Computed values

According to r2SCAN, Y$_2$MnPt$_4$As$_3$ [#115] (in the unit cell of Y$_2$MnNi$_4$As$_3$) has an electronic DOS in a window of about ±0.2 eV centered on the Fermi energy of 0.502 states/eV per atom, a spin polarization around the Fermi energy of 11.10 % and a highest spin moment of any atom of 3.354 μ_B. At the MS-B86bl level, MgNi<sub>7</sub> [Fm-3m] (+1% isotropic strain within the (001) plane) shows an electronic DOS in a window of about ±0.2 eV centered on the Fermi energy of 0.947 states/eV per atom, a spin polarization around the Fermi energy of -62.42 % and a highest spin moment of any atom of 0.708 μ_B. At the vdW-DF-C09 level, NbSnAs [P4/nmm] shows an electronic DOS in a window of about ±0.2 eV centered on the Fermi energy of 0.383 states/eV per atom. At the r2SCAN level, Sc<sub>2</sub>ZnO [R-3m] (in the MgSc<sub>2</sub>O lattice) shows an electronic DOS in a window of about ±0.2 eV centered on the Fermi energy of 0.672 states/eV per atom, an average Fermi velocity of 3.360 10⁵ m/s, a Voigt–Reuss–Hill shear modulus of 41.90 GPa, an isotropic Young's modulus in the Voigt–Reuss–Hill (VRH) scheme of 99.93 GPa, a second-order elastic constant C<sub>11</sub> of 142.3 GPa and a second-order elastic constant C<sub>12</sub> of 28.10 GPa. According to optB86b-vdW, Ag<sub>4</sub>RuSc<sub>5</sub> [P4/mmm] has an electronic DOS in a window of about ±0.2 eV centered on the Fermi energy of 0.824 states/eV per atom. According to PBEsol, CaNiSn [P4/nmm] (-1% uniaxial strain along [001]) has an electronic DOS in a window of about ±0.2 eV centered on the Fermi energy of 0.720 states/eV per atom, an elastic strain energy of 0.624 meV per atom and a uniaxial stress σ (positive in tension) of -0.824 GPa. According to SCAN, Zn<sub>5</sub>Hg [P-62m] has an electronic DOS in a window of about ±0.2 eV centered on the Fermi energy of 0.280 states/eV per atom. At the PBEsol level, Zn<sub>3</sub>BN<sub>3</sub> [P4/mmm] shows an electronic DOS in a window of about ±0.2 eV centered on the Fermi energy of 0.069 states/eV per atom, a second-order elastic constant C<sub>11</sub> of 286.9 GPa, a second-order elastic constant C<sub>12</sub> of 82.74 GPa, a second-order elastic constant C<sub>13</sub> of 83.91 GPa, a second-order elastic constant C<sub>33</sub> of 277.7 GPa and a second-order elastic constant C<sub>44</sub> of 20.34 GPa. According to rev-vdW-DF2, GaRe<sub>2</sub>C [C2/m] has an electronic DOS in a window of about ±0.2 eV centered on the Fermi energy of 0.549 states/eV per atom. At the r2SCAN level, BaCu2InS4 [I-42m] shows an electronic DOS in a window of about ±0.2 eV centered on the Fermi energy of 0.416 states/eV per atom. At the r²SCAN+rVV10 level, Pt3Ge [P63/mmc] (on the lattice of Ni3Ge) shows an electronic DOS in a window of about ±0.2 eV centered on the Fermi energy of 0.414 states/eV per atom. According to vdW-DF-cx, InIrY [C2/m] (in the YCoIn lattice) has an electronic DOS in a window of about ±0.2 eV centered on the Fermi energy of 0.621 states/eV per atom.